{"formula": "monoclinic GdNbO4 (010) surface", "xc": "r2SCAN+rVV10", "surface energy [J/m2]": 0.99}
{"formula": "211 MAX phase Zr2AlC (10-11) surface", "xc": "r²SCAN", "surface energy [J/m2]": 1.91}
{"formula": "tetragonal Fe4Al3Si (112) surface", "sg": "I4/mmm, tetragonal", "xc": "r²SCAN", "surface energy [J/m2]": 1.87}
{"formula": "AlSiCN", "sg": "Pmc21", "case": "(010) surface", "xc": "r2SCAN+rVV10", "surface energy [J/m2]": 2.20}
{"formula": "tetragonal TaMnPt6 (001) surface", "sg": "P4/mmm, tetragonal", "xc": "r²SCAN", "surface energy [J/m2]": 2.10}
{"formula": "tetragonal InS (110) surface", "sg": "I4/mmm, tetragonal", "xc": "r²SCAN", "surface energy [J/m2]": 0.29}
{"formula": "orthorhombic BaC2O2N4·3H2O (101) surface", "sg": "Pnma, orthorhombic", "xc": "r2SCAN+rVV10", "remark": "perhaps lowered by a distortion", "surface energy [J/m2]": 0.26}
{"formula": "Pr3SiS2", "sg": "Immm", "case": "(103) surface", "xc": "r2SCAN+rVV10", "surface energy [J/m2]": 0.84}
{"formula": "triclinic In3AsSe6 (01-1) surface", "sg": "P-1, triclinic", "xc": "r2SCAN+rVV10", "remark": "perhaps lowered by a distortion", "surface energy [J/m2]": 0.30}
{"formula": "rhombohedral BaGdO3 (01-12) surface", "sg": "R-3c, rhombohedral", "xc": "r2SCAN+rVV10", "surface energy [J/m2]": 0.82}
{"formula": "trigonal La4P2I3 (0001) surface", "sg": "P-3m1, trigonal", "xc": "r2SCAN+D4", "surface energy [J/m2]": 0.09}
{"formula": "orthorhombic NbMo (010) surface", "sg": "Cmmm, orthorhombic", "xc": "r²SCAN", "surface energy [J/m2]": 2.62}